Calculated properties

Crystal, Space group, Method, Result
delta′-Ti2N, -, "phonons alone in r²SCAN, at 300 K", "mean free path of electrons at 300 K in r2SCAN, with any correction for spin-orbit coupling 5.3 nm; phonon-limited resistivity at 300 K in r2SCAN, with any correction for spin-orbit coupling 38.10 μΩ cm"
Zr5Sn3N, P63/mcm, "the Boltzmann equation for a metal (on r²SCAN's electron-phonon coupling, with PBEsol's spin-orbit correction)", "mean free path of electrons at 300 K in r2SCAN, with any correction for spin-orbit coupling 3.6 nm; phonon-limited resistivity at 300 K 83.01 μΩ cm; resistivity at 300 K of a square wire 8 nm wide in r2SCAN, with any correction for spin-orbit coupling 63.7 μΩ cm; Drude lifetime of the electrons at 300 K in r2SCAN, with any correction for spin-orbit coupling 9.9 fs; ratio of the highest to the lowest resistivity by direction in r2SCAN, with any correction for spin-orbit coupling 2.14; phonon-limited resistivity at 300 K along the best direction in r2SCAN, with any correction for spin-orbit coupling 53.48 μΩ cm"
ZrRu3C, Pm-3m, "phonons alone in r²SCAN, at 300 K", "mean free path of electrons at 300 K in r2SCAN, with any correction for spin-orbit coupling 19.7 nm; phonon-limited resistivity at 300 K 11.53 μΩ cm"
Sc3CuAl3Si2, P-62m, "phonons alone in r²SCAN, at 300 K", "mean free path of electrons at 300 K in r2SCAN, with any correction for spin-orbit coupling 6.7 nm; phonon-limited resistivity at 300 K 29.60 μΩ cm"